Simulation summary

Sn2InAu2Ag3 in Pm, Pd-for-Ag substitution (Pd_Ag) (12-fold site), 16.7% Pd doping
functional: GGA-PBEsol
remark: doubtful
unit-cell parameter b: 4.201 Å
unit cell dimension c: 6.724 Å
ΔV/V (per-atom volumes): -1.938 %